Calculated properties

| formula | space group | system | functional | remark | substitution energy E_sub [eV] |
|---|---|---|---|---|---|
| orthorhombic MgZn2O3 | No. 38 | Ga_{Zn} (site 3 of 4), 1 in 8 | optB88-vdW | doubtful: it includes the strain energy of another functional's geometry | 0.7 |
| Ca2GaAl2 | C2/m | Sn substituting for Ga, 1 in 6 | rMS-RPBEl | doubtful: it includes the strain energy of another functional's geometry | -0.1 |
| Ni5Sb2 | P-1 | Bi substituting for Sb (10-fold site), 1 in 8 | optB86b-vdW | doubtful: it includes the strain energy of another functional's geometry | 1.0 |
| Mo2GaC MAX phase | No. 194 | Se_{C}, 1 in 8 | PBEsol | - | 2.8 |
| monoclinic Ba2YZrO6 | No. 12 | S_{O} (5-fold site), 1 in 18 | PBEsol | - | 2.7 |
| cubic Ti2Co | No. 227 | Mg_{Ti} (6-fold site), 1 in 16 | HSE06 | - | 1.3 |
| orthorhombic InAu2Bi | No. 59 | Cd_{In}, 1 in 8 | HSE06 | - | 0.2 |
| tetragonal TaMn2Ga | No. 123 | Ti_{Ta}, 1 in 8 | MACE-MPA-0 (machine-learned potential) | doubtful: it relaxed to a cell whose proportions differ from the given one's by over 8% | -0.3 |
| tetragonal TaW6Al | No. 123 | Zn_{Al}, 1 in 4 | r²SCAN+D3(BJ)-ATM | - | 1.1 |
| orthorhombic MgAuCuO4 | No. 74 | Na_{Mg}, 1 in 4 | r²SCAN+D3(BJ)-ATM+SOC | doubtful: it includes the strain energy of another functional's geometry | 3.4 |
| monoclinic PtPdSi | No. 6 | Ga_{Pt} (site 1 of 3), 1 in 12 | r2SCAN | - | 2.1 |
| CoNiZn2 | Fm-3m | Li substituting for Ni, 1 in 8 | MACE-MPA-0 (machine-learned potential) | - | 0.1 |
| rhombohedral CoGaB2O6 | No. 148 | Cd_{Ga}, 1 in 4 | r2SCAN | doubtful: the run may have ended in a false, metastable or unconverged electronic or spin state | 4.9 |
| orthorhombic Mg2CdZnTe4 | No. 38 | In_{Cd}, 1 in 4 | PBEsol | - | 1.0 |
| hexagonal Rh6B2Sn3Bi2 | No. 189 | Pd_{Rh}, 1 in 12 | LDA | doubtful: it includes the strain energy of another functional's geometry | 0.3 |
| triclinic Bi4Ta2O11 | No. 2 | S_{O} (site 4 of 11), 1 in 22 | r2SCAN | - | 2.8 |
| tetragonal MgPd5Te | No. 123 | Cl_{Te}, 1 in 4 | SOGGA | doubtful: it includes the strain energy of another functional's geometry | 2.1 |
| monoclinic NaC2O2 | No. 14 | K_{Na}, 1 in 8 | r²SCAN+rVV10 | doubtful: it includes the strain energy of another functional's geometry | 0.1 |
| hexagonal Rh3Co | No. 194 | Au_{Rh}, 1 in 18 | PET-OMat-S (machine-learned potential) | - | 0.6 |
| Ni3In | P63/mmc | Cd substituting for In, 1 in 6 | HSE06 | doubtful | 0.1 |
| monoclinic CdZn5Se6 | No. 8 | Te_{Se} (site 1 of 6), 1 in 18 | TM | doubtful: it includes the strain energy of another functional's geometry | 0.5 |
| TaNbAsP | Pc | Ti substituting for Ta (site 1 of 2), 1 in 8 | HSE06 | doubtful: it includes the strain energy of another functional's geometry | -0.3 |
| tetragonal Mg2PdBi | No. 123 | Li_{Mg}, 1 in 16 | vdW-DF-cx | doubtful: it includes the strain energy of another functional's geometry | 0.0 |
| triclinic Ga4Al4NP7 | No. 1 | In_{Ga} (site 1 of 4), 1 in 8 | HSE06 | - | 0.7 |